{"formula": "CsKGe2H6", "sg": "Pm", "case": "on the lattice of RbKGe2H6", "xc": "HSE06", "mean distance to the nearest neighbour [Å]": 1.875, "mean distance from the Cs site to its 9 nearest neighbours [Å]": 3.042}
{"formula": "tetragonal Ga2CuPSe2", "sg": "I-4m2", "case": "same cell size and shape as CuGa2AsSe2", "xc": "r²SCAN", "mean distance to the nearest neighbour [Å]": 2.413, "mean distance from the P site to its 4 nearest neighbours [Å]": 2.397}
{"formula": "tetragonal Al4Mn2Sc", "sg": "I4/mmm", "case": "same cell size and shape as ScMn2Ga4", "xc": "r²SCAN", "mean distance to the nearest neighbour [Å]": 2.606, "mean distance from the Al site to its 9 nearest neighbours [Å]": 2.681}
{"formula": "tetragonal Co5Rh3", "sg": "I-4m2", "case": "same cell size and shape as Rh3Ir5", "xc": "PBEsol", "mean distance to the nearest neighbour [Å]": 2.655, "mean distance from the Co site to its 12 nearest neighbours [Å]": 2.690}
{"formula": "orthorhombic PtLaGe2", "sg": "Cmcm", "case": "+3.6% strain along the [010] axis, no transverse cell relaxation", "xc": "r²SCAN", "mean distance to the nearest neighbour [Å]": 2.737, "shortest distance from Ge to its first shell of neighbours [Å]": 2.518, "longest distance from Ge to its first shell of neighbours [Å]": 2.589}
{"formula": "orthorhombic Pt2Co3Fe3", "sg": "Fmmm", "case": "(010)-plane biaxial strain: -2.25%, cell clamped out of plane", "xc": "PBEsol", "mean distance to the nearest neighbour [Å]": 2.513, "shortest distance from Fe to its first shell of neighbours [Å]": 2.513, "longest distance from Fe to its first shell of neighbours [Å]": 2.549}
{"formula": "trigonal TaVCTe2", "sg": "P3m1", "case": "same cell size and shape as VTaCSe2", "xc": "r2SCAN+D3(BJ)", "mean distance to the nearest neighbour [Å]": 2.354, "mean distance from the Te site to its 3 nearest neighbours [Å]": 2.698}
{"formula": "tetragonal HgIr3V2", "sg": "P4/mmm", "case": "same cell size and shape as V2Ir3Zn", "xc": "r²SCAN", "mean distance to the nearest neighbour [Å]": 2.565, "mean distance from the Hg site to its 12 nearest neighbours [Å]": 2.831}
{"formula": "rhombohedral ZnAg2La4Mg", "sg": "R-3m", "case": "+1% strain along the [0001] axis, no transverse cell relaxation", "xc": "r²SCAN", "mean distance to the nearest neighbour [Å]": 3.218, "shortest distance from Mg to its first shell of neighbours [Å]": 3.410, "longest distance from Mg to its first shell of neighbours [Å]": 3.682}
{"formula": "monoclinic W2S3", "sg": "P2_1/m", "case": "(001)-plane biaxial strain: +1%, cell clamped out of plane", "xc": "r²SCAN", "mean distance to the nearest neighbour [Å]": 2.401, "shortest distance from W to its first shell of neighbours [Å]": 2.341, "longest distance from W to its first shell of neighbours [Å]": 2.827}
{"formula": "trigonal ZnCdSr2O2Se2", "sg": "P3m1", "case": "same cell size and shape as Sr2CdZnO2S2", "xc": "HSE06", "mean distance to the nearest neighbour [Å]": 2.224, "mean distance from the Se site to its 3 nearest neighbours [Å]": 2.534}
{"formula": "monoclinic AgPtF4", "sg": "C2/m", "xc": "PBEsol", "remark": "doubtful", "mean distance to the nearest neighbour [Å]": 2.007, "lattice constant a [Å]": 7.162, "lattice constant b [Å]": 6.652, "lattice constant c [Å]": 3.846, "β of the conventional cell [°]": 97.99, "mean distance from the Pt site to its 6 nearest neighbours [Å]": 2.184}
{"formula": "hexagonal niobium dicarbide", "sg": "P6/mmm", "case": "same cell size and shape as NbB2", "xc": "r²SCAN", "mean distance to the nearest neighbour [Å]": 2.008, "mean distance from the C site to its 3 nearest neighbours [Å]": 1.791}
{"formula": "monoclinic ZrO2", "sg": "P21/c", "case": "+4.5% shear strain between [100] and [010]", "xc": "HSE06", "mean distance to the nearest neighbour [Å]": 2.077, "shortest distance from Zr to its first shell of neighbours [Å]": 2.016, "longest distance from Zr to its first shell of neighbours [Å]": 2.304}
{"formula": "tetragonal SnPt2U2", "sg": "P4/mbm", "case": "under +1.5% shear between [100] and [001]", "xc": "PBEsol", "mean distance to the nearest neighbour [Å]": 2.833, "shortest distance from U to its first shell of neighbours [Å]": 2.795, "longest distance from U to its first shell of neighbours [Å]": 2.977}
{"formula": "monoclinic Ga2As2Se3Te3", "sg": "P2/m", "case": "+1% strain along the [010] axis, no transverse cell relaxation", "xc": "r²SCAN", "mean distance to the nearest neighbour [Å]": 2.671, "shortest distance from Te to its first shell of neighbours [Å]": 2.714, "longest distance from Te to its first shell of neighbours [Å]": 2.919}
{"formula": "orthorhombic Pd3CoFe4B4", "sg": "Amm2", "case": "same cell size and shape as Fe4CoNi3B4", "xc": "r²SCAN", "mean distance to the nearest neighbour [Å]": 2.058, "mean distance from the Pd site to its 15 nearest neighbours [Å]": 2.481}
{"formula": "Ca8Li6AlCd", "sg": "Cmmm", "case": "on the lattice of Ca8Zn6AlCd", "xc": "r²SCAN", "mean distance to the nearest neighbour [Å]": 3.161, "mean distance from the Li site to its 8 nearest neighbours [Å]": 3.207}
{"formula": "cubic IrAl3Mo12", "sg": "Fm-3", "case": "same cell size and shape as Mo12Co3Ir", "xc": "r²SCAN", "mean distance to the nearest neighbour [Å]": 2.508, "mean distance from the Al site to its 12 nearest neighbours [Å]": 2.739}
{"formula": "AgCo4", "sg": "I4/m", "case": "on the lattice of IrCo4", "xc": "PBEsol", "mean distance to the nearest neighbour [Å]": 2.392, "mean distance from the Ag site to its 12 nearest neighbours [Å]": 2.523}
{"formula": "wurtzite-stannite Cu2MgSiS4", "case": "(100)-plane biaxial strain: +1.5%, cell clamped out of plane", "xc": "HSE06", "mean distance to the nearest neighbour [Å]": 2.233, "shortest distance from Mg to its first shell of neighbours [Å]": 2.452, "longest distance from Mg to its first shell of neighbours [Å]": 2.496}
{"formula": "orthorhombic Rb3SbO4", "sg": "Imm2", "case": "same cell size and shape as Cs3SbO4", "xc": "HSE06", "mean distance to the nearest neighbour [Å]": 2.186}
{"formula": "monoclinic SrGe2I6", "sg": "C2/m", "case": "(001)-plane biaxial strain: +2%, cell clamped out of plane", "xc": "r2SCAN+rVV10", "mean distance to the nearest neighbour [Å]": 3.043, "shortest distance from I to its first shell of neighbours [Å]": 2.972, "longest distance from I to its first shell of neighbours [Å]": 3.299}
{"formula": "tetragonal Rh2PuSi2", "sg": "I4/mmm", "case": "(100)-plane biaxial strain: +3%, cell clamped out of plane", "xc": "PBEsol", "remark": "not the ground state", "mean distance to the nearest neighbour [Å]": 2.542, "shortest distance from Si to its first shell of neighbours [Å]": 2.393, "longest distance from Si to its first shell of neighbours [Å]": 2.569}